Calculated properties

cubic MnCoNiGe (F-43m); DFT-r2SCAN; mean Mn Bader volume 10.3 Å3; mean Co Bader volume 11.7 Å3; mean Ni Bader volume 12.1 Å3; mean Ge Bader volume 14.2 Å3
tetragonal Rb4AuOBr (I4mm); r²SCAN+rVV10; mean Rb Bader volume 29.2 Å3; mean Au Bader volume 54.0 Å3; mean O Bader volume 19.3 Å3; mean Br Bader volume 49.7 Å3